We ran r²SCAN molecular dynamics on the recoil ejection of Zn from the surface of reconstructed amorphous InGaZnO4 with OH, then OH replaced by Br at 3.4 per nm² (one trajectory following a 13.34 eV push of Zn directly away from the surface along its normal, 3 Zn-O and 1 Zn-Br bonds holding it, 1.80 Å beneath the uppermost atom, 1.16 nm² cell at 0 K) (remark: a learned potential made the glass) and found that its restoring force on the zinc atom at t = 8.54 fs is 2.88 eV/Å, its restoring force on the zinc atom at t = 17.52 fs is 4.12 eV/Å, its restoring force on the zinc atom at t = 26.52 fs is 2.64 eV/Å, its restoring force on the zinc atom at t = 37.02 fs is 2.23 eV/Å, its restoring force on the zinc atom at t = 47.52 fs is 2.69 eV/Å and its restoring force on the zinc atom at t = 59.52 fs is 3.29 eV/Å.